Computed values

Mg2Ni2AuZn5 (space group P4/mbm, #127)
functional: r²SCAN
intensity reflection coefficient at 450 nm: 61 %
intensity reflection coefficient at 550 nm: 61 %
intensity reflection coefficient at 633 nm: 67 %
intensity reflection coefficient at 650 nm: 69 %

GdY3V4O16 (space group C222)
functional: r²SCAN
formation enthalpy: -3.28 eV atom⁻¹

Cs3Pa2O5F2 (space group I4/mmm)
functional: r²SCAN
unsigned on-site spin magnetic moment (Pa, w/ SOC): 0.35 μB

Li3Ac2InPb4 (space group P-4m2, #115)
functional: r²SCAN
interband imaginary permittivity ε″ at 0.5 eV: 22
interband imaginary permittivity ε″ at 0.75 eV: 16
interband imaginary permittivity ε″ at 1 eV: 17
interband imaginary permittivity ε″ at 1.25 eV: 20
interband imaginary permittivity ε″ at 1.5 eV: 18
interband imaginary permittivity ε″ at 2 eV: 23

Pt2SnSb3 (space group Pm)
functional: r²SCAN
resistivity × MFP, worst axis: 63.7 ×10⁻¹⁶ Ω m²

Y4Ni2InGe4 (space group C2/m)
functional: r²SCAN
incompressibility: 95 GPa

La2PdZn3Al4 (space group P-4m2)
functional: r²SCAN
average Bader volume per La atom: 22.9 Å3
average Bader volume per Pd atom: 26.9 Å3
average Bader volume per Zn atom: 23.2 Å3
average Bader volume per Al atom: 14.1 Å3

Ta3Mo5 (space group P2/m, #10)
functional: r²SCAN
interband imaginary permittivity ε″ at 0.5 eV: 75
interband imaginary permittivity ε″ at 0.75 eV: 45
interband imaginary permittivity ε″ at 1 eV: 46
interband imaginary permittivity ε″ at 1.25 eV: 38
interband imaginary permittivity ε″ at 1.5 eV: 32
interband imaginary permittivity ε″ at 2 eV: 25

Na3AsSe4 (space group I-43m)
functional: r2SCAN+rVV10
splitting of the top two valence bands: 0.00 eV

MgRhIrO6 (space group P-31c, #163)
functional: r²SCAN
unsigned on-site spin magnetic moment (Rh, w/ SOC): 0.37 μB
unsigned on-site spin magnetic moment (Ir, w/ SOC): 0.50 μB
unsigned on-site spin magnetic moment (O, w/ SOC): 0.18 μB
net μ_spin (SOC): 2.30 μB per formula unit

Y2Pt3AgGe4 (space group P-4m2, #115)
functional: r²SCAN
interband imaginary permittivity ε″ at 0.5 eV: 42
interband imaginary permittivity ε″ at 0.75 eV: 28
interband imaginary permittivity ε″ at 1 eV: 23
interband imaginary permittivity ε″ at 1.25 eV: 22
interband imaginary permittivity ε″ at 1.5 eV: 17
interband imaginary permittivity ε″ at 2 eV: 11

CaY2Cu6 (space group P6/mmm, #191)
functional: r²SCAN
atomic volume: 18.5 Å³/atom